Calculated properties

1. low-density amorphous InGaZnO4 (5.53 g/cm³), O atom (bonded to 1 In, 1 Ga and 1 Zn; 2.99 Å from the defect) at interstitial H (charge +1; as a hydroxyl; nearest metals In at 2.6 Å, Zn at 2.7 Å, In at 2.8 Å, Ga at 3.0 Å and In at 3.1 Å): DFT (r2SCAN) (remark: not checked against measurements; a learned potential made the glass; without the cell's charged background, about 0.2 eV higher per unit of positive charge; with the core hole its sign may differ) initial-state O 1s binding-energy shift (relative to its element's mean in the defect-free film) 0.26 eV, initial-state O 1s binding-energy shift (relative to the same atom without the defect) 0.06 eV